Task: estimate the DFT-r2SCAN result for YLa₇O₁₂ (Pm) (-0.8% (001) biaxial strain).
Answer: strain-induced change in total energy 1.530 meV atom⁻¹ and direction-averaged in-plane stress σip (positive for tension) -1.798 GPa

Q: What does DFT-r2SCAN give for TiCuNS (R-3m) (under 4 GPa pressure)?
A: The ΔV/V is -2.589 %.